hydroxylated monoclinic HfO2(-111), with 2.3 terminal OH and 2.3 bridging OH per nm², surface Hf atom (bonded to 6 O, and to N of the adsorbate; 1.8 Å below the adsorbate-free surface's top heavy atom) beside intact adsorbed SiH3(NEt2), coverage 0.76 per nm² / r2SCAN on r2SCAN+rVV10 geometries / ground-state partial charge on Hf from Bader analysis 2.64 e / Bader charge on core-ionised Hf, counting the hole's positive charge 2.77 e